Calculations on a Mo dopant on a Ta site (MoTa) in rhombohedral Li2 Nb1 O6 Ta1 (R3, rhombohedral) (1 out of 4) with GGA-PBEsol yield an energy of substitution of 3.81 eV.
With GGA-PBEsol, we obtain for orthorhombic Ag2 Co1 Cu1 (Ama2, orthorhombic) an E_f of 0.30 eV/atom.
With r²SCAN, we obtain for Cu substituting for Mg in MgSiO3 (P-1) (1 in 6) a net magnetic moment of the simulation cell (spin only) of 1 μ_B and a maximum local spin moment of 0.700 μ_B.
Calculations on SnSiGe2 (Cm) with LDA yield a mixing energy relative to SiGe and SnGe in the P63mc structure of 12.20 meV/atom.